We ran r2SCAN+rVV10 shifted to the HSE06 gap on SrTeCl₆ (R3̄) and found that its direct optical absorption onset E_onset at 1 μm⁻¹ is 3.77 eV, its calculated offset of the absorption onset above the band gap is 0.00 eV, its direct optical absorption onset E_onset at 10 μm⁻¹ is 3.83 eV, its optical absorption coefficient for vertical transitions at a wavelength of 589 nm is 0.00 per μm and its ideal PCE at 0.5 μm absorber thickness (direct transitions only) is 0.3 %.